First-principles data

r²SCAN+rVV10 predicts that Tb-doped monoclinic Hf₀.₅Zr₀.₅O₂ (P21/c) with Tb on 18.8% of cation sites and charge-compensating vacancies on 4.69% of O sites (stress-free, one quasi-random Hf13Zr13Tb6O61 cell) (remark: not checked against measurements) has an average ion-clamped dielectric constant ε_∞ of 4.54.
DFT (r2SCAN) gives C on Si's site next to Hf on Si's site in beta-Si3N4 (P63/m) (in its lowest form at each charge) (remark: the supercell may bias an open shell's anisotropy; not checked against measurements) a lowest principal value of the elastic dipole tensor for q = +1, E_F = E_VBM (positive = expansive) of 1.3 eV, a middle eigenvalue of the elastic dipole tensor, charge state +1, E_F at the valence band maximum (positive for lattice expansion) of 3.5 eV and a largest eigenvalue of the defect force-dipole tensor at charge +1, with the Fermi level at the valence band edge (positive when the defect expands the lattice) of 26.5 eV.
r²SCAN on HSE06 geometries predicts that Be on Ga's site next to Hf on Ga's site in β-Ga2O3 (C2/m) (charge +1, spin 1/2, on the Ga site with 4 O at a mean 1.84 Å and the Ga site with 6 O at a mean 2.00 Å, about C1 symmetry, nucleus: O with 1 Be at 1.87 Å and 2 Ga at 2.11 Å, with the most spin) (remark: in a test radical the isotropic part was over 25% off the all-electron value) has a ¹⁷O hyperfine coupling (A_xx + A_yy + A_zz)/3 of -102 MHz and a ¹⁷O anisotropic hfi parameter (A∥ − a)/2 of -124 MHz.
optB86b-vdW predicts that antiparallel bilayer SnS₂ sliding from AbC AcB to AbC BaC stacking (under a vertical pressure of 1 GPa, sites lettered from the bottom, anions in capitals) (remark: not checked against measurements) has a max. interlayer shear stress of 591 MPa.
rev-vdW-DF2 predicts that CH₃CCH₂ adsorbed on the Si/Ti termination of Ti₅Si₃(0001) (remark: the program warned about an electronic state; some starts fell apart, so it may be short-lived) has a shortest adsorbate-to-substrate C–Si bond distance of 2.18 angstrom, a shortest adsorbate-to-substrate C–Ti bond distance of 2.10 angstrom, a shortest adsorbate-to-substrate H–Ti bond distance of 1.98 angstrom, a d_max(C-H) within the adsorbate of 1.17 angstrom and a longest carbon-carbon bond length in the adsorbate of 1.52 angstrom.
r²SCAN+rVV10 gives the band of the bend of CH bonded to two C and Ru (mixed with the C-C stretch of CH bonded to two C and Ru; the 4th highest in wavenumber of 6 such; one mode per cell) at the reacting site before the step C5H5* → C5H4* + H* (earlier: Cp is adsorbed alone) on Ru(0001) with no preadsorbed species (1.0 nm² cell) (remark: not checked against measurements) a per-cell infrared absorption intensity for light polarized normal to the surface of 0.0 km/mol.
r²SCAN ΔSCF on r²SCAN+rVV10 geometries predicts that a C atom (in C3H8N; bonded to 3 H and C) of reacted Zr(NEtMe)4 (split into C9H24N3Zr (on Mo and O) and C3H8N (on Mo)) on Mo(110) with one threefold-site O atom per two top-layer Mo atoms (2×1 periodicity) (coverage 0.55 per nm²) (remark: not checked against measurements; other products may be lower) has a core-level C 1s binding-energy shift (relative to C bonded to 3 H and C in gaseous Zr(NEtMe)4, after adding the adsorbate-free surface's work function) of -0.32 eV, an initial-state part of the C 1s shift (relative to C bonded to 3 H and C in gaseous Zr(NEtMe)4, after adding the adsorbate-free surface's work function) of 1.27 eV and a final-state (screening) part of the C 1s shift (relative to C bonded to 3 H and C in gaseous Zr(NEtMe)4, after adding the adsorbate-free surface's work function) of -1.59 eV.
r²SCAN+rVV10 gives the removal of one surface atom as AsH3(g) on initially unpassivated GaAs(110) with hydrogen adsorbed to an areal density of 11.8 atoms/nm² (1.35 nm² cell) (remark: not checked against measurements; a rebuilt layer, which a real surface needn't reach; an upper bound) a removal energy of the most easily removed site found, with surface species providing any ligands of 1.65 eV.
r²SCAN+rVV10 gives rutile-type TiO₂ with 1 substitutional Mg on the Ti sublattice and 1 vacancy on the O sublattice per 8-formula-unit cell (lowest arrangement found, (110) film clamped to the lattice of IrO2, space group Cm, the ideal rutile cell's axes a ≤ b) (remark: not checked against measurements; for one orientation of the dopants; the film keeps a shear from its dopants' order) a lattice parameter a of 4.491 angstrom, a cell length b of 4.491 angstrom and a cell length c of 3.161 angstrom.
optB86b-vdW on r²SCAN geometries gives the Rh_N defect in Ta₂N (No. 162) (the lowest of the inequivalent sites, rich limits set by the pure elements or spontaneous vacancies, ignoring other compounds) (remark: not checked against measurements) a heat of solution of bulk rhodium at the Ta-rich limit of 3.84 eV and a heat of solution of bulk rhodium at the N-rich limit of 6.94 eV.
rev-vdW-DF2 gives gaseous Re(C9H18N)O3 (C9H18N has SMILES CC1(C)CCCC(C)(C)[N-]1) (from the crystal with space group Pnma, 4 formula units per primitive cell) a dipole moment of 6.19 D, a lowest harmonic vibrational wavenumber of 15 1/cm, an average rhenium–oxygen bond length of 1.735 angstrom and an average rhenium–nitrogen bond length of 1.934 angstrom.
DFT (LDA) gives polar orthorhombic (Pca21) ZrO2 with La on 6.25% of the cation sites and compensating vacancies on 1.56% of the O sites ((111) film at -2% biaxial strain, one quasi-random Zr30La2O63 cell, lowest unconstrained path found for polarization reversal in 32 formula units) (remark: not checked against measurements) an energy barrier to polarisation reversal, ΔE_b of 28.9 meV per formula unit.
B2GP-PLYP-D3(BJ)//ωB97X-D3(BJ) gives the gas-phase dissociative electron attachment e⁻ + YCp2(SiH3) → YCp2 + SiH3⁻ (remark: not checked against measurements) a thermodynamic threshold (T = 0 K) of 1.62 eV.
ωB97M-V//r²SCAN+rVV10 predicts that the reaction Ba(CO)2* + 2 F* → Ba vacancy + BaF2(CO)2(g) at a top Ba atom (originally bonded to 7 F) on BaF₂ (111) (1.48 nm² cell) (remark: not checked against measurements; a state may be metastable) has an etch product desorption energy of 6.09 eV.
RPBE//r²SCAN+rVV10 gives the reaction 1/2 O2(g) → O(surface) on Cl-passivated Ge(111), one Cl per top Ge, with 7.2 nm⁻² O added by adsorption (1.25 nm² cell) (remark: r2SCAN+rVV10 missed its lab check on metals; a rebuilt layer, which a real surface needn't reach) an integral reaction energy at this coverage, averaged from zero coverage of -1.69 eV and an average ΔE of reaction over the coverage range from 2.4 per nm² to the present coverage of -1.87 eV.
DD-PBE0 gives H_i defect in amorphous In-Hf oxide, cation ratio In:Hf = 5:1 (155-atom sample no. 6, Fermi level at the conduction band minimum, against ½H2) (remark: a learned potential made the glass; not checked against measurements; includes a lasting rearrangement of the glass) a ΔE_f of OH adjacent to two trapped electrons at its lowest-energy site (q = -1) of -0.09 eV.